An Al-for-W substitution (Al_W) in WO3 (space group P-42_1m, #113) (on 1 of 8 sublattice sites) was studied in r²SCAN+rVV10, where its calculated largest energy gap near the Fermi level equals 1.335 eV and its calculated energy of the lowest unoccupied state relative to the highest occupied state equals 0.374 eV. Experiment gives undoped WO3 (phase not stated) a band gap of 2.8 eV (indirect, approximate).